First-principles data

PBEsol+SOC run on Fe4CoGa2 (R-3m) finished: electronic DOS in a window of about ±0.2 eV centered on the Fermi energy = 0.796 states/eV per atom, highest spin magnetic moment among all atomic sites = 2.154 Bohr magnetons, maximum on-site orbital magnetic moment (absolute value) = 0.049 Bohr magnetons
DFT (r2SCAN) run on CuHf (Pm-3m) finished: electronic DOS in a window of about ±0.2 eV centered on the Fermi energy = 1.531 states/eV per atom, average vF = 2.509 10⁵ m/s
vdW-DF run on Y3PtCd2 (P-3m1) finished: electronic DOS in a window of about ±0.2 eV centered on the Fermi energy = 0.627 states/eV per atom
DFT (r2SCAN) run on Sr2ZrTaO6 (I4/m) finished: electronic DOS in a window of about ±0.2 eV centered on the Fermi energy = 0.216 states/eV per atom
DFT (PBEsol) run on Ru4Cu3Ag2 (Imm2), external pressure of 4 GPa finished: electronic DOS in a window of about ±0.2 eV centered on the Fermi energy = 0.910 states/eV per atom
HSEsol run on Nb7W (I4/mmm) finished: electronic DOS in a window of about ±0.2 eV centered on the Fermi energy = 0.978 states/eV per atom
rSCAN run on SnSe (P6_3/mmc) finished: electronic DOS in a window of about ±0.2 eV centered on the Fermi energy = 0.157 states/eV per atom, average vF = 5.850 10⁵ m/s
DFT (r2SCAN) run on anti-ThCr2Si2-type Gd2BiO2, sheared by +4.5% between the [001] and [100] axes finished: electronic DOS in a window of about ±0.2 eV centered on the Fermi energy = 0.128 states/eV per atom, electron spin polarization in an energy window around EF = -3.24 %, highest spin magnetic moment among all atomic sites = 6.912 Bohr magnetons, ΔE vs. the undeformed cell = 3.150 meV per atom, shear stress σs = 1.076 GPa
DFT (PBEsol) run on Y3Co2In4 (P-6) finished: electronic DOS in a window of about ±0.2 eV centered on the Fermi energy = 0.818 states/eV per atom
HISS run on Ca3ZnO (Pm-3m), (110) in-plane biaxial strain of -2% finished: electronic DOS in a window of about ±0.2 eV centered on the Fermi energy = 0.409 states/eV per atom, ΔE vs. the undeformed cell = 5.348 meV per atom, mean in-plane stress σ∥ (positive = tensile) = -2.105 GPa
DFT (r2SCAN) run on NbMoRuPt (F-43m) finished: electronic DOS in a window of about ±0.2 eV centered on the Fermi energy = 1.036 states/eV per atom, average vF = 3.422 10⁵ m/s
DFT (PBEsol) run on HfZrAg (I4mm) finished: electronic DOS in a window of about ±0.2 eV centered on the Fermi energy = 0.516 states/eV per atom, average vF = 4.414 10⁵ m/s, G_Hill = 49.59 GPa, polycrystalline Young's modulus (Hill) = 130.6 GPa, relative total energy (P4/nmm phase taken as zero) = -2.32 meV per atom, Voigt-Reuss-Hill Poisson ratio ν_VRH = 0.317
DFT (PBEsol) run on TiWRu3Co3 (P-4m2) finished: electronic DOS in a window of about ±0.2 eV centered on the Fermi energy = 1.055 states/eV per atom
hybrid DFT (HSE06) run on Co3PtCu2 (Amm2) finished: electronic DOS in a window of about ±0.2 eV centered on the Fermi energy = 0.295 states/eV per atom, electron spin polarization in an energy window around EF = -39.34 %, highest spin magnetic moment among all atomic sites = 2.243 Bohr magnetons
DFT (LDA) run on PtNb2Se6 (C2/m), +1.6% biaxial strain in the (010) plane finished: electronic DOS in a window of about ±0.2 eV centered on the Fermi energy = 0.207 states/eV per atom
N12 run on Sn6PdSe2 (P-62m) finished: electronic DOS in a window of about ±0.2 eV centered on the Fermi energy = 0.448 states/eV per atom